Computed values

At the r2SCAN+rVV10 level, platinum at the germanium position (PtGe) in triclinic ordered GeSe$_{0.25}$S$_{0.75}$ [P$\bar{1}$] (ordered alloy, 2i site coordinated by 2 S and 1 Se, mean distance 2.48 Å) shows a closest platinum–sulfur distance, charge state +1 of 2.39 Å, a Pt displacement from the ideal lattice site, charge state +1 of 0.86 Å, a closest platinum–sulfur distance, charge state 0 of 2.33 Å, a Pt displacement from the ideal lattice site, charge state 0 of 1.47 Å, a closest platinum–sulfur distance, charge state -2 of 2.34 Å and a Pt displacement from the ideal lattice site, charge state -2 of 0.99 Å.